Simulation summary

## rhombohedral palladium beryllium silicide Pd4Be3Si (R3)
r²SCAN results
crystallographic density D_x: 8.25 g/cm^3
cohesive energy E_c: 4.56 eV/atom
electronic DOS g(E_F): 0.332 per eV per atom

## rhombohedral MgTeS3 (R3c)
r2SCAN, of the electrons alone, at long wavelengths results
birefringence: 0.097
optical index n: 3.147

## Sr5As2O2 (Ima2)
r2SCANh results
total magnetic moment per atom: 0.0 μB per atom

## trigonal Mg15Ti2O14NF4 (P-3m1)
r²SCAN results
crystallographic density D_x: 3.65 g/cm^3
energy relative to competing phases: 28 meV atom⁻¹
cohesive energy E_c: 5.33 eV/atom
electronic DOS g(E_F): 0.04 per eV per atom

## monoclinic scandium titanium nitride Sc17Ti18N36 (C2/m)
r²SCAN results
bandwidth of hyperbolic dispersion: 0.00 eV
C* (CIE L*C*h): 12
lightness index L*: 51
a* (redness/greenness): -10
yellowness (b*): -5
minimum plasma frequency over polarization directions: 3.78 eV

## tetragonal aluminum tungsten nitride Al2WN3 (I4/mmm)
r²SCAN results
optical transmission window width above the lowest-energy plasmon: 0.00 eV
C* (CIE L*C*h): 18
lightness index L*: 83
a* (redness/greenness): -6
yellowness (b*): 17
minimum plasma frequency over polarization directions: 0.85 eV

## orthorhombic lutetium iridium indium boride Lu2Ir5InB2 (Cmmm)
r2SCAN, with independent particles results
optical constant k of the film at 193 nm: 2.02
193 nm refractive index (RI) of the film: 2.24
thickness for OD 3 at 193 nm: 51 nm

## monoclinic potassium sodium lithium arsenide KNaLiAs (P2_1/m)
HSE results
calculated VBM–CBM gap: 1.0 eV

## triclinic Cd2B9N9 (P-1)
r²SCAN results
reflectance contrast between polarisations at 633 nm: 26 points

## cubic holmium magnesium ruthenium hydride HoMgRuH6 (F-43m)
r²SCAN results
crystallographic density D_x: 6.18 g/cm^3
energy relative to competing phases: 48 meV atom⁻¹
electronic DOS g(E_F): 0.27 per eV per atom

## cubic cesium rhenium oxide CsReO4 (P2_13)
PBE0, of the electrons alone, at long wavelengths results
birefringence: 0.000
optical index n: 1.499

## tetragonal tungsten iron boride WFe2B2 (P4/mbm), gap: HSE06
r2SCAN, with independent particles results
thickness for OD 3 at 193 nm: 50 nm
193 nm refractive index (RI) of the film: 2.12
optical constant k of the film at 193 nm: 2.10

## monoclinic Ru2Te2SeS (P2_1)
optB86b-vdW results
crystallographic density D_x: 8.17 g/cm^3

## monoclinic SnGeTeSe (P2_1/m), temperature: 900, bands: hse06
Boltzmann transport at a constant relaxation time (r2SCAN's bands fitted to HSE06's, with spin-orbit coupling) results
Seebeck coefficient S at 900 K and zero doping: -130 uV/K

## monoclinic AlSbO4 (P2/c)
HSE results
formation energy: -2.1 eV/atom

## sulvanite-type Cu3VTe4(211) surface
r2SCAN+rVV10 results
remark: may be polar
surface energy γ: 0.7 J/m^2